DFT results

| Crystal | System | Theory | Remark | Result |
|---|---|---|---|---|
| the intermediate in the aqueous cleavage of the In-N bond of In(OH)2(H2O)-NH2 (a cluster model of InN) by HF | 3 further explicit waters, etchant at 1 mol/L, a path on which the metal first binds the new group; at this point: with the bond whole and a new group other than water on the metal | ωB97M-V/SMD//B3LYP-D4 | - | bond order (Wiberg) of the In–N linkage to the departing fragment 0.33; IAO charge on the central In atom 1.59 e; leaving N atom charge (IAO) -0.81 e; Wiberg bond index (WBI) for the new In-F bond 0.41 |
| Si-doped tetragonal HfO₂ (P42/nmc) with 6.25% of the cation sites substituted | clamped to the polar phase's (111) plane at +1% biaxial strain, in its own lowest orientation, one quasi-random Hf30Si2O64 cell | PBEsol | the same calculation in r2SCAN+rVV10 missed its lab check; the tetragonal cell is distorted, and is tetragonal only on average | ⟨ε^S⟩, static relative permittivity 36.1; static permittivity normal to the film at fixed strain, with its fourfold axis at about 55° to the film's normal 50.2; lowest principal low-frequency permittivity at constant strain, electronic plus ionic 21.8; ε2^S (static, ε1^S ≤ ε2^S ≤ ε3^S, principal values) 32.2; highest principal static relative permittivity at constant strain 54.1 |
| a-In–Ga–Zn–O with cation ratio In:Ga:Zn = 3:1:2 | O atom (bonded to 3 In and 1 Zn; 2.41 Å from the defect) at an O vacancy (charge +2; the missing O was bonded to 2 In and 1 Zn; nearest metals Zn at 2.0 Å, In at 2.3 Å, In at 2.6 Å, Ga at 3.2 Å and Zn at 3.3 Å) | HSE06 on r2SCAN geometries | such values missed their lab check; a learned potential made the glass | NQCC C_Q for ¹⁷O 3.01 MHz |
| wurtzite AlN with Ca on 8.33% of the cation sites and Hf on 8.33% of the cation sites | (0001) film at +3% biaxial strain, one quasi-random Al40Ca4Hf4N48 cell, single domain | PBEsol | the same calculation in r2SCAN+rVV10 missed its lab check | d33,f (clamped film, out-of-plane) 14.20 pm/V |
| single Nb atom on unsupported 1H-phase MoS₂ monolayer with a Mo vacancy and three of the S atoms bonded to it also missing, cut from the upper face | - | HSE06+rVV10 on r2SCAN+rVV10 geometries | the same calculation in r2SCAN+rVV10 missed its lab check | E_bind at the most favourable binding site, free-atom reference, positive when bound 8.73 eV; transition-state energy relative to the isolated atom, for passage through the sheet -7.11 eV; energy relative to an adatom on the pristine sheet at its deepest site -6.04 eV; energy difference between the penetration transition state and an adatom on the pristine sheet, positive if the transition state is higher -4.42 eV |
| gas-phase reaction Si2H6 + HF → SiH3F + SiH4 | - | PBE0-D3(BJ) | not checked against measurements; the barrier from the reactants' complex may be much higher | single-step enthalpy barrier at 298 K from separated reactants 135.6 kJ mol⁻¹; entropy of activation at 298 K and 1 bar (elementary step, from separated reactants) -129 J/(mol K) |
| low-density amorphous InGaZnO₄ (5.53 g/cm³) | O atom (bonded to 2 In, 1 Ga and 1 Zn; 3.46 Å from the defect) at an O vacancy holding two H (charge +2; as one H on metal and a hydroxyl; the missing O was bonded to 3 In and 1 Ga; nearest metals Ga at 1.9 Å, In at 2.3 Å, In at 2.4 Å, In at 2.6 Å and In at 3.5 Å) | LAK on r2SCAN geometries | such values missed their lab check; a learned potential made the glass; includes a lasting rearrangement of the glass | NQCC C_Q for ¹⁷O 1.83 MHz |
| Al(CH3CH(CH2)CH3)3Cl adsorbed on Al-terminated Al3Ta(110) | - | rev-vdW-DF2 | this method missed its lab check | energy of formation from Al(s), CH₄(g), HCl(g) and H₂(g) 4.83 eV |
| the 180° domain wall on (21-30) in wurtzite GaN | an IDB* with a kink every 2½ cells, whose step moves those kinks, at +5% biaxial strain across the polar axis | PBEsol | not checked against measurements | domain wall energy 262.9 mJ/m²; Peierls energy barrier for one-step translation of the whole domain wall 140.9 mJ/m²; difference in polarization between the domains on either side of the wall 234.3 μC/cm² |
| gas-phase dissociative electron attachment e⁻ + TiMeF3 → TiF3⁻ + CH3 | - | ωB97M-V//ωB97X-D3(BJ) | not checked against measurements | thermodynamic threshold energy at 0 K 1.31 eV |
| a-In–Ga–Zn–O with cation ratio In:Ga:Zn = 1:3:2 | O atom (bonded to 1 In and 2 Ga; 3.64 Å from the defect) at an O vacancy holding one H (charge -1; as H on metal; the missing O was bonded to 3 Ga; nearest metals Ga at 1.6 Å, Ga at 1.8 Å, Ga at 2.1 Å, Ga at 3.4 Å and Ga at 3.6 Å) | r²SCAN | such values missed their lab check; a learned potential made the glass; metals trap two of the electrons, and in HSE06 such forms are almost never as stable as charge +1 | NQCC C_Q for ¹⁷O 2.33 MHz; asymmetry parameter of the nuclear quadrupole interaction 0.39 |
| W(110)/Cu(111) (bcc/fcc) contact with an interlayer of 7 N atoms per nm² | listed from the bottom up, matched at 14:18 surface cells, strained by up to 1.3%, each crystal's close-packed rows turned from the last one's by 6° | r²SCAN | an idealized interface; a lower structure may exist | average QTAIM (Bader) charge of the interlayer N atoms -1.39 e; minimum N-Cu distance 1.89 angstrom; minimum N-W distance 2.00 angstrom |
| Pca2₁ Hf₀.₂₅Zr₀.₇₅O₂ with 3.12% Ce on the cation sites | stress-free, one quasi-random Zr24Hf7CeO64 cell, uniform polarization reversal through the tetragonal structure | r²SCAN | not checked against measurements | polarisation switching barrier 44.0 meV per formula unit; energy of the polarization-reversed state with respect to the starting state, for a fixed dopant arrangement -0.1 meV per formula unit; ferroelectric polarization Ps along c, half of the total reversal 2P_s 50.6 μC/cm² |
| m-Ni₄B₃ | r2SCAN structure, axes b < a < c | LAK | - | vF (Fermi-surface average) 2.98 ×10⁵ m/s |
| MoClBr⁺ + O + 2e⁻ channel in electron ionization of gaseous MoOClBr | - | r2SCAN-D4//ωB97X-D3(BJ) | not checked against measurements | thermodynamic threshold energy at 0 K 15.17 eV |
| clean Si(001)-(2×1) with a top layer of Sb | neutral Al atom on Si's site, 2.36 nm² cell | RPBE//r2SCAN+rVV10 | r2SCAN+rVV10 missed its lab check; includes a rearrangement of the surface; its electronic state is in doubt | segregation energy from the ninth to the third atomic layer (under a dimer row), negative if favourable 0.09 eV |